formula & space group & case & theory & remark & result \\
\hline
Ga$_4$AlSr & P6/mmm & - & PBEsol & without LO-TO splitting & highest Γ-point phonon frequency 202 cm^-1 \\
BaCaAu2AsP & C2/m & - & r2SCAN+SOC & doubtful: it includes the strain energy of another functional's geometry & mixing energy relative to BaCaAu$_2$As$_2$ and BaCaAu$_2$P$_2$ in the P-3m1 structure -0.333 meV per atom \\
PbTl$_2$Cl$_6$ & P-3m1 & - & PBEsol & - & minimum optical phonon frequency ω$_{min}$ at the Γ point (imaginary modes negative) -35.85 cm^-1 \\
Bi$_2$Si$_2$O$_7$ & C2/m & under 3 GPa & r2SCAN+D3(BJ)-ATM & - & minimum optical phonon frequency ω$_{min}$ at the Γ point (imaginary modes negative) 60.49 cm^-1; mean clamped-ion dielectric constant 4.005; static refractive index n(0) averaged over directions 2.001 \\
beryllium monosulfide (BeS) & P4$_2$/mnm & - & HSE06 & - & calculated lowest direct band-gap energy E$_{dir}$ 4.946 eV \\
HfSiC$_2$ & Pmc2$_1$ & - & RPA@r2SCAN & - & formation energy per atom -0.21 eV atom⁻¹ \\
Ga$_3$AlBa$_4$O$_{10}$ & Fmm2 & - & TASK & - & calculated E$_{gap}$ 2.28 eV \\
Ni$_2$PtMo & I-4m2 & - & WC & doubtful: it includes the strain energy of another functional's geometry & formation energy per atom -0.21 eV atom⁻¹ \\
YScN$_2$ & Pmmn & - & HSE06 & - & calculated lowest direct band-gap energy E$_{dir}$ 1.017 eV \\
HgBa$_2$O$_2$Br$_2$ & C2/m & [001] axis strained uniaxially by +2.4% & DSH & - & calculated lowest direct band-gap energy E$_{dir}$ 6.461 eV \\
SnNi$_2$Zr$_2$ & Cmmm & - & HISS & without LO-TO splitting & highest Γ-point phonon frequency 256 cm^-1 \\
Nb3MoRu2 & Cmmm & -0.75% biaxial strain in the (001) plane & PBEsol & - & near-Fermi-level density of states (DOS, window half-width ≈ 0.2 eV) 0.742 states/eV per atom; E$_{strain}$ 2.119 meV per atom; mean biaxial stress (tension positive) -2.799 GPa \\
RuCuAg$_2$ & P4mm & - & MACE-MPA-0 (machine-learned potential) & without LO-TO splitting & highest Γ-point phonon frequency 186 cm^-1 \\
SrTlBr$_3$ & R3c & - & r²SCAN & - & formation energy per atom -1.93 eV atom⁻¹ \\
TiFeCoSi & F-43m & +1.5% biaxial strain in the (001) plane & HSE06 & - & calculated E$_{gap}$ 0.00 eV \\
La2InTe & P4/mmm & - & r²SCAN & - & volume 35.0 Å^3/atom \\